First-principles data

| formula | symmetry | case | functional | remark | E_form [eV] |
|---|---|---|---|---|---|
| AlCuPdRh | F-43m | neutral point defect Rh_Pd, supercell size: 32 atoms, reference: pure elements | optB86b-vdW | doubtful: it includes the strain energy of another functional's geometry | 0.35 |
| NiPtRhW | I-4m2 | neutral point defect Vac_Ni, supercell size: 32 atoms, reference: pure elements | GGA-PBEsol | - | 1.69 |
| CaSSeSr | R3m | neutral point defect Vac_Ca, supercell size: 28 atoms, reference: pure elements | r2SCAN meta-GGA | - | 7.63 |
| BaBiPt | P-6m2 | neutral point defect H_i, supercell size: 24 atoms, reference: pure elements | MS1 | doubtful: it includes the strain energy of another functional's geometry | 0.07 |
| Cu3In2 | P-3m1 | neutral In vacancy, 45-atom cell, Cu-rich | HSE06 hybrid DFT | doubtful: it includes the strain energy of another functional's geometry | 1.13 |
| Mo2Ta | P-3m1 | neutral point defect B_i, Mo-rich environment, 36 atoms per supercell | HSE06 hybrid DFT | doubtful: it includes the strain energy of another functional's geometry | 0.97 |
| Ga2SSe2 | Cc | neutral point defect Vac_Se (site 1 of 2), supercell size: 30 atoms, reference: pure elements | GGA-PBEsol | - | 2.52 |
| Ca3SbBr3 | Pm-3m | neutral Sb interstitial, 28-atom cell, from the pure elements | HSE06 hybrid DFT | doubtful: it includes the strain energy of another functional's geometry | 3.17 |
| Na2SbScTe4 | P2/m | neutral point defect Vac_Na (site 1 of 2), supercell size: 32 atoms, reference: pure elements | GGA-PBEsol | - | 1.94 |
| BaCrNiAs2 | I-4m2 | neutral Ba vacancy, 25-atom cell, from the pure elements | rVV10 | doubtful: it includes the strain energy of another functional's geometry | 2.06 |
| GeO8SrV2 | P-3 | neutral point defect Va_O (1-fold site), supercell size: 36 atoms, reference: pure elements | MS1 | doubtful: it includes the strain energy of another functional's geometry | 3.84 |
| Ga3InSTe3 | P3m1 | neutral point defect In_S, supercell size: 32 atoms, reference: pure elements | rVV10 | - | 2.54 |